First-principles data

Cs3KNa4Se4 in P-43m, #215 / HSE (remark: doubtful: it includes the strain energy of another functional's geometry) / ΔH_mix relative to KNaSe (F-43m) and CsNaSe (F-43m) 6.189 meV/atom